First-principles data

We ran r2SCAN+U on the (001) surface of Y2VO5 in C2/c (ending in YO over O, from the bulk band edges) and found that its ionization potential is 3.60 eV. When a neutral Cu vacancy in Hf2ZrCu6 in P6/mmm (Cu-rich) is calculated with r2SCAN, the E_form is 1.54 eV.